Compound; System; Method; Remark; Hirshfeld charge of the reacting Zr atom (at the transition state) [e]; Highest occupied level of the slab (after the step, with any gaseous product gone, relative to vacuum) [eV]; Lowest unoccupied level of the slab (after the step, with any gaseous product gone, relative to vacuum) [eV]; Change in the cell's outward dipole (after the step, with any gaseous product gone, from the surface before the step) [e Å]
α-cristobalite SiO2(101) with 4.9 NH2 per nm²; reaction N-H* + ZrCp(NMe2)3 → N-Zr(C5H5)(NMe2)2* + HNMe2 (first ligand exchange), 1.63 nm² cell; r2SCAN+rVV10; the surface is metastable, as it has a lower form; 0.92; -4.57; -0.84; -0.09